DFT results

With HSE06 (partly with r2SCAN force constants) + T-matrix and Boltzmann transport, we obtain for Br on N's site in wurtzite AlN (space group P63mc) (charge +2, no free-carrier scattering, 1e20 defects/cm³, averaged over directions) (remark: the same calculation in r2SCAN missed its lab check on dopants that give free carriers; the defect's scattering is probably a little low) a lattice thermal conductivity κL at 300 K including only the force-constant perturbation of the defect of 190 W m-1 K-1.
Calculations on the band of the umbrella of CH3 bonded to N (6 modes per cell) at the reacting site after the step Ge-H* + Hf(NMe2)4 → Ge-Hf(NMe2)3* + HNMe2 on Ge(100)-(2×1), with one H on each dimer atom (1.3 nm² cell) with rev-vdW-DF2 (remark: not checked against measurements; the product may have lower forms) yield an IIR per cell (E ⊥ surface) of 8.4 km/mol.
Calculations on a Zn atom (bonded to 4 O; to 5 O without the defect; 3.86 Å from the defect) at an O vacancy holding two H (charge +2; as one H on metal and a hydroxyl; the missing O was bonded to 2 In and 2 Zn; nearest metals In at 2.0 Å, Zn at 2.5 Å, In at 2.8 Å, Zn at 3.1 Å and Zn at 3.5 Å) in amorphous phase of In-Ga-Zn-O with 1:1:2 cation stoichiometry with DFT (r2SCAN) (remark: such values missed their lab check; a learned potential made the glass; the sign means little, as η is near 1) yield a ⁶⁷Zn C_Q of 14.7 MHz and an asymmetry parameter of the nuclear quadrupole interaction of 0.94.
Calculations on the reaction CF3OCH3(g) + e⁻ → CF3O⁻(g) + CH3⁺(g) + e⁻ (parent molecule: methyl trifluoromethyl ether) with CCSD(T)//ωB97X-D3(BJ) (remark: not checked against measurements) yield a thermodynamic threshold energy at 0 K of 9.45 eV.
Calculations on the reaction [C5H7O2]* + HfCl4 → Cl* + [C5H7O2]HfCl3* at a full inhibitor layer of acetylacetone (enol) (bound by Hacac + OH* → C5H7O2* + H2O; 3.6 per nm²) on amorphous Al2O3 with 7.2 OH per nm² (1.11 nm² cell) with optB88-vdW//r2SCAN+rVV10 (remark: not checked against measurements; a product has no bond to the surface, and might desorb; one patch of a glass that a learned potential made; the slab has a lower form) yield a reaction energy to the adsorbed products, relative to the separated reactants of -1.96 eV.
Calculations on the etch step (*Si)GeF3 + HF(g) → *SiH + GeF4(g) (HF breaking the last Ge-Si back bond; once the site has reacted with 2 F2; Ge in place of the reacting Si atom) on Si(100)-(2×1):F with one F on each dimer atom (surface unit cell of 1.18 nm²) with rev-vdW-DF2//r2SCAN+rVV10 (remark: r2SCAN+rVV10 missed its lab check on barriers) yield an Ea from the adsorbed state of 2.01 eV, a relative energy of the transition state, with the separated reactants as zero of 1.69 eV, an energy barrier of the back reaction from the adsorbed products of 1.94 eV and an overall activation barrier including product desorption (maximum energy increase from any state to a subsequent one) of 2.01 eV.
With DFT (r2SCAN), we obtain for wurtzite Al0.75Sc0.25N:Mg (6.25% of cation sites) with compensating N vacancies (2.08% of N sites) (no applied stress, one SQS realization with cell contents Al33Sc12Mg3N47, uniformly poled (one domain)) (remark: not checked against measurements) a piezoelectric tensor element e33 of 2.35 C/m2, a piezoelectric tensor element e31 of -0.67 C/m2, a piezoelectric tensor element e15 of -0.25 C/m2 and a piezoelectric modulus e31,f of a laterally clamped film of -1.93 C/m2.
Calculations on a two-atom system of uncharged Hg and Tl in free space (lowest potential curve found, separated-atom asymptote set to zero) with scalar-relativistic r2SCAN (remark: not checked against measurements; lacks spin-orbit coupling, which matters here) yield an interatomic potential energy U(r) at r = 1.2 Å of 173.0 eV, an interatomic potential energy U(r) at r = 1.3 Å of 114.5 eV, an interatomic potential energy U(r) at r = 1.4 Å of 75.53 eV, an interatomic potential energy U(r) at r = 1.5 Å of 50.09 eV, an interatomic potential energy U(r) at r = 1.6 Å of 32.88 eV and an interatomic potential energy U(r) at r = 1.8 Å of 13.94 eV.
Calculations on the gas-phase dissociative ionization e⁻ + AlMe(NMe3) → AlMe⁺ + NMe3 + 2 e⁻ with B2GP-PLYP-D3(BJ)//ωB97X-D3(BJ) (remark: not checked against measurements) yield a thermodynamic threshold energy at 0 K of 8.24 eV.
Calculations on gaseous Si(NMe2)3(NEtMe)⁺ (doublet, cation of: tris(dimethylamino)(ethylmethylamino)silane) with ωB97X-D3(BJ) yield a maximum Hirshfeld spin population (α − β) of one N(CH₃)₂ fragment of 0.07 and a Hirshfeld fragment spin of the N-ethyl-N-methylamido moiety of 0.89.
With ωB97M-V//ωB97X-D3(BJ), we obtain for the gas-phase dissociation InF3(SMe2) → InF3 + Me2S (remark: not checked against measurements) an energy required to break the bond at T = 0 K of 1.30 eV.
With scalar-relativistic r2SCAN, we obtain for a two-atom system of uncharged Sr and In in free space (lowest state found, repulsive part of V(R), classical collision of moving Sr with stationary In, lab-frame projectile energy) (remark: not checked against measurements) a −(1/N)(dE/dx)_n at E = 176 eV of 456 eV Å², a −(1/N)(dE/dx)_n at E = 529 eV of 840 eV Å², a −(1/N)(dE/dx)_n at E = 1763 eV of 1570 eV Å² and a −(1/N)(dE/dx)_n at E = 5289 eV of 2470 eV Å².